First-principles data

vdW-DF2 predicts that ZnCsP [P-6m2, hexagonal] (-2.4% uniaxial deformation along [1-100]) has a V/N of 30.2 Å³ per atom.

r2SCAN predicts that CdI2-type HfS<sub>2</sub> (-1% uniaxial deformation along [0001]) has an effective mass of electrons of 0.60 m_0.

LDA gives Al<sub>4</sub>N<sub>2</sub>AsSb [Pmm2, orthorhombic] (under biaxial strain of -2% in the (100) plane) an electronic density of states near the Fermi level (within about 0.2 eV) of 0.261 states/eV per atom.

PBEsol gives GaAgBa<sub>4</sub>O<sub>6</sub> [Cmcm, orthorhombic] (at 20 gigapascals) a computed E<sub>g</sub> of 1.92 eV.